Simulation summary

A neutral Ba antisite on the Pt site (Ba$_\text{Pt}$) (6-fold site) in Ba$_{3}$Pt$_{7}$Sn$_{2}$ (space group C2/m) (36-atom simulation cell) was studied in r²SCAN+SOC, where its electronic density of states near the Fermi level (within about 0.4 eV) equals 0.418 states/eV per atom.

In-site Ge (Ge$_\text{In}$) (11-fold site) in PdIn$_{2}$ (space group C2/m) (substituted fraction x = 1/24) was studied in DFT-PBEsol, where its electronic density of states near the Fermi level (within about 0.4 eV) equals 0.375 states/eV per atom.

HfZrVSe$_{6}$ (space group R3) was studied in r²SCAN+D3(BJ)+SOC (remark: doubtful: the cells may be in different spin or electronic states, so their differences needn't come from the stated change), where its electronic density of states near the Fermi level (within about 0.4 eV) equals 0.371 states/eV per atom, its maximum site-projected spin moment equals 1.474 μ_B, its maximum magnitude of the site-projected orbital moment equals 0.047 μ_B and its ΔE$_{mix}$ vs. R$\bar{3}$ Zr$_{2}$VSe$_{6}$ and R$\bar{3}$ Hf$_{2}$VSe$_{6}$ equals -4.504 meV atom⁻¹.

MnCu3N (space group Pm-3m) was studied in DFT (LDA), where its electronic density of states near the Fermi level (within about 0.4 eV) equals 0.692 states/eV per atom, its spin polarisation of the electronic states near the Fermi level equals -52.75 % and its maximum site-projected spin moment equals 3.622 μ_B.

Within DFT (r2SCAN), Si substituting for Bi in Ag4SnBi (space group F-43m) (1 in 4) is found to have an electronic density of states near the Fermi level (within about 0.4 eV) of 0.316 states/eV per atom.

Within optB88-vdW, Nb-site Zn (Zn$_\text{Nb}$) in 2H-NbS$_{2}$ (substituted fraction x = 1/8) (remark: doubtful: the cells may differ in a second way, such as a distortion that only some of them made, so their differences needn't come from the stated change) is found to have an electronic density of states near the Fermi level (within about 0.4 eV) of 0.616 states/eV per atom.

Within DFT (r2SCAN), GaFe$_{3}$N$_{4}$ (space group P$\bar{4}$3m) (remark: doubtful: a missing or small moment may come from starting with too little spin, or none) is found to have an electronic density of states near the Fermi level (within about 0.4 eV) of 0.481 states/eV per atom and a ΔE$_{mix}$ vs. F$\bar{4}$3m GaN and F$\bar{4}$3m FeN of 208.5 meV atom⁻¹.

Within r²SCAN+D3(BJ), a neutral As vacancy in Y4GaAsS2 (space group P2/m) (32-atom cell) is found to have an electronic density of states near the Fermi level (within about 0.4 eV) of 0.330 states/eV per atom.

A neutral Ni-on-Si antisite in Y2NiAl4Si2 (space group I4/mmm) (36-atom cell) was studied in hybrid DFT (HSE06), where its electronic density of states near the Fermi level (within about 0.4 eV) equals 0.273 states/eV per atom.

Within hybrid DFT (HSE06), Ti$_{2}$MnIr$_{2}$CuGa$_{2}$ (space group P$\bar{4}$m2) is found to have an electronic density of states near the Fermi level (within about 0.4 eV) of 0.242 states/eV per atom.

Within DFT-PBEsol, Ge-site Sc (Sc$_\text{Ge}$) in A15 Nb$_{3}$Ge (space group Pm$\bar{3}$n) (substituted fraction x = 1/8) is found to have an electronic density of states near the Fermi level (within about 0.4 eV) of 1.011 states/eV per atom.

Ca$_{3}$Pt$_{4}$Si$_{2}$ (space group C2/m) was studied in HSE12s, where its electronic density of states near the Fermi level (within about 0.4 eV) equals 0.387 states/eV per atom.

Within SCAN+rVV10, Cu-site Ag (Ag$_\text{Cu}$) in Ca$_{4}$Cu (space group Cc) (substituted fraction x = 1/6) is found to have an electronic density of states near the Fermi level (within about 0.4 eV) of 0.889 states/eV per atom.

A neutral Ga vacancy (11-fold site) in Rh3Ga4 (space group R-3m) (28-atom cell) was studied in DFT-PBEsol, where its electronic density of states near the Fermi level (within about 0.4 eV) equals 0.451 states/eV per atom.

La$_{2}$PtAu$_{3}$Al$_{4}$ (space group P$\bar{4}$m2) was studied in TM, where its electronic density of states near the Fermi level (within about 0.4 eV) equals 0.573 states/eV per atom.

Mo$_{2}$Sn$_{2}$Se$_{7}$S (space group Pm) was studied in r²SCAN+rVV10, where its electronic density of states near the Fermi level (within about 0.4 eV) equals 0.422 states/eV per atom and its ΔE$_{mix}$ vs. Pmmn MoSnS$_{4}$ and Pmmn MoSnSe$_{4}$ equals 1.721 meV atom⁻¹.